Calculated properties

tungsten molybdenum selenide (WMoSe4) (space group P-6m2), neutral Li_{i} center, 24-site supercell / DFT-r2SCAN (remark: doubtful) / net magnetic moment of the simulation cell (spin only): 0.324 Bohr magnetons / maximum local spin moment: 0.122 Bohr magnetons
InGa2Al2As5 (space group Cm), neutral Al vacancy (site 1 of 2), 30-atom cell / DFT-PBEsol (remark: doubtful: the moment doesn't fit the electron count, so bands are partly filled on this k-mesh) / net magnetic moment of the simulation cell (spin only): 0.557 Bohr magnetons / maximum local spin moment: 0.083 Bohr magnetons
lead fluoride (PbF2) (space group Fm-3m), S_{F} center, sublattice concentration 1/16 / mBJ / net magnetic moment of the simulation cell (spin only): 1 Bohr magnetons / maximum local spin moment: 0.473 Bohr magnetons
indium gallium aluminum oxide (In2GaAlO6) (space group P-6m2), Mg_{In} center, with 16.7% magnesium / WC (remark: doubtful: a missing or small moment may come from starting with too little spin, or none) / net magnetic moment of the simulation cell (spin only): 0.000 Bohr magnetons / maximum local spin moment: 0.000 Bohr magnetons
MgZn5S4Te2 (space group P3m1), neutral V_{Zn} center (site 5 of 5), 36-site supercell / DFT-PBE (remark: doubtful) / net magnetic moment of the simulation cell (spin only): 0.239 Bohr magnetons / maximum local spin moment: 0.036 Bohr magnetons
rock-salt InN, Si_{N} center, sublattice concentration 1/16 / optB88-vdW (remark: doubtful: the moment doesn't fit the electron count, so bands are partly filled on this k-mesh) / net magnetic moment of the simulation cell (spin only): 0.770 Bohr magnetons / maximum local spin moment: 0.149 Bohr magnetons
lead zirconium titanium oxide (Pb2ZrTiO6) (space group P4mm), Sb_{Ti} center, sublattice concentration 1/4 / DFT-PBEsol / net magnetic moment of the simulation cell (spin only): 0.926 Bohr magnetons / maximum local spin moment: 0.211 Bohr magnetons
CuGaW2O8 (space group P2), N substituting for O (site 3 of 4), 6.25% N / DFT-r2SCAN / net magnetic moment of the simulation cell (spin only): 1 Bohr magnetons / maximum local spin moment: 0.462 Bohr magnetons
molybdenum selenide (MoSe2), P_{Se} center in a sheet, with 12.5% phosphorus / DFT-r2SCAN (remark: doubtful) / net magnetic moment of the simulation cell (spin only): 1 Bohr magnetons / maximum local spin moment: 0.171 Bohr magnetons
aluminum antimonide (AlSb) (space group P3m1), Sn_{Al} center, sublattice concentration 1/18 / DFT (LDA) (remark: doubtful) / net magnetic moment of the simulation cell (spin only): 0.000 Bohr magnetons / maximum local spin moment: 0.000 Bohr magnetons
Pt4SeS7, Br substituting for S (site 1 of 3) in a sheet, 1 in 21 / DFT-PBEsol (remark: doubtful: the moment doesn't fit the electron count, so bands are partly filled on this k-mesh) / net magnetic moment of the simulation cell (spin only): 0.500 Bohr magnetons / maximum local spin moment: 0.046 Bohr magnetons
tungsten molybdenum sulfide (WMoS4), Ga_{W} center in a sheet, with 16.7% gallium / DFT-PBE (remark: doubtful) / net magnetic moment of the simulation cell (spin only): 0.421 Bohr magnetons / maximum local spin moment: 0.092 Bohr magnetons
Al3NPAs (space group P3m1), Te_{P} center, sublattice concentration 1/4 / DFT-PBE (remark: doubtful) / net magnetic moment of the simulation cell (spin only): 0.083 Bohr magnetons / maximum local spin moment: 0.008 Bohr magnetons
ScGaGeSiO7 (space group P1), B_{Ge} center, sublattice concentration 1/4 / r²SCAN+rVV10 / net magnetic moment of the simulation cell (spin only): 1 Bohr magnetons / maximum local spin moment: 0.456 Bohr magnetons
HInO2 (space group Pmn21), neutral F interstitial, 32-atom cell / r²SCAN+D3(BJ)-ATM / net magnetic moment of the simulation cell (spin only): 1 Bohr magnetons / maximum local spin moment: 0.309 Bohr magnetons
Al6Sb5As (space group Pm), neutral V_{Sb} center (site 2 of 5), 24-site supercell / DFT (LDA) (remark: doubtful) / net magnetic moment of the simulation cell (spin only): 0.166 Bohr magnetons / maximum local spin moment: 0.044 Bohr magnetons
In4TeSeS2 (space group P3m1), Bi substituting for Te, under -1.5% of biaxial strain in the (0001) plane (on the ordered crystal's own axes), 1 in 4 / PBE+D3(BJ) (remark: doubtful: the moment doesn't fit the electron count, so bands are partly filled on this k-mesh) / net magnetic moment of the simulation cell (spin only): 0.673 Bohr magnetons / maximum local spin moment: 0.149 Bohr magnetons
half-Heusler TiPtGe (space group F-43m), Co substituting for Pt, 1 in 8 / DFT-PBEsol (remark: doubtful) / net magnetic moment of the simulation cell (spin only): 0.000 Bohr magnetons / maximum local spin moment: 0.000 Bohr magnetons
Al2SeS, Cd_{Al} center (next to 1 Al and 3 S) in a sheet, with 4.17% cadmium / DFT (LDA) / net magnetic moment of the simulation cell (spin only): 1 Bohr magnetons / maximum local spin moment: 0.233 Bohr magnetons
MnO (space group R-3m), Cl substituting for O, 1 in 14 / PBEsol+U (remark: doubtful) / net magnetic moment of the simulation cell (spin only): 0.002 Bohr magnetons / maximum local spin moment: 4.614 Bohr magnetons
tantalum oxide (Ta2O5) (space group Cmmm), W_{Ta} center, with 12.5% tungsten / DFT-PBE (remark: doubtful) / net magnetic moment of the simulation cell (spin only): 0.376 Bohr magnetons / maximum local spin moment: 0.220 Bohr magnetons
In2AsSb (space group R3m), neutral In-on-As antisite (site 1 of 2), 32-atom cell / DFT-PBE / net magnetic moment of the simulation cell (spin only): 0.000 Bohr magnetons / maximum local spin moment: 0.000 Bohr magnetons
SiC3 (space group R3m), neutral C vacancy (next to 3 C and 1 Si), under -0.75% of biaxial strain in the (0001) plane ({111} on the underlying cubic axes), 28-atom cell / PBE+D3 (remark: doubtful: the moment doesn't fit the electron count, so bands are partly filled on this k-mesh) / net magnetic moment of the simulation cell (spin only): 0.707 Bohr magnetons / maximum local spin moment: 0.126 Bohr magnetons
Ge3Si3N8 (space group P-6), O_{N} center (next to 3 Si), sublattice concentration 1/16 / SCAN (remark: doubtful) / net magnetic moment of the simulation cell (spin only): 0.495 Bohr magnetons / maximum local spin moment: 0.025 Bohr magnetons
Sn3Si3N8 (space group Pm), Al_{Si} center (site 1 of 3), sublattice concentration 1/6 / optB86b-vdW (remark: doubtful) / net magnetic moment of the simulation cell (spin only): 0.083 Bohr magnetons / maximum local spin moment: 0.115 Bohr magnetons
Sn3GeSi2N8 (space group Pm), neutral Si vacancy (site 1 of 2), 28-atom cell / DFT-PBEsol (remark: doubtful: the moment doesn't fit the electron count, so bands are partly filled on this k-mesh) / net magnetic moment of the simulation cell (spin only): 3.502 Bohr magnetons / maximum local spin moment: 0.749 Bohr magnetons
indium aluminum phosphide (InAlP2) (space group P-4m2), neutral V_{In} center, 32-site supercell / DFT-PBEsol (remark: doubtful: the moment doesn't fit the electron count, so bands are partly filled on this k-mesh) / net magnetic moment of the simulation cell (spin only): 0.741 Bohr magnetons / maximum local spin moment: 0.054 Bohr magnetons
CdTe (space group I-4m2), In substituting for Cd, under +0.75% of biaxial strain in the (001) plane, 1 in 16 / DFT-PBEsol (remark: doubtful) / net magnetic moment of the simulation cell (spin only): 0.500 Bohr magnetons / maximum local spin moment: 0.093 Bohr magnetons
Cd2SSe (space group P3m1), As_{S} center (site 2 of 2), with 25% arsenic / DFT-HSE06 (remark: doubtful) / net magnetic moment of the simulation cell (spin only): 0.000 Bohr magnetons / maximum local spin moment: 0.000 Bohr magnetons
Li4NH (space group C2/c), O_{N} center, sublattice concentration 1/4 / DFT-PBEsol (remark: doubtful: it relaxed to a cell whose proportions differ from the given one's by over 8%) / net magnetic moment of the simulation cell (spin only): 0.792 Bohr magnetons / maximum local spin moment: 0.011 Bohr magnetons
HfO2 (space group P42/nmc), Ta substituting for Hf, under -2% of biaxial strain in the (001) plane, 1 in 8 / AM05 / net magnetic moment of the simulation cell (spin only): 1 Bohr magnetons / maximum local spin moment: 0.671 Bohr magnetons
Sn3SiGe4 (space group Cm), neutral V_{Sn} center (site 3 of 3), 32-site supercell / DFT-HSE06 (remark: doubtful) / net magnetic moment of the simulation cell (spin only): 0.478 Bohr magnetons / maximum local spin moment: 0.057 Bohr magnetons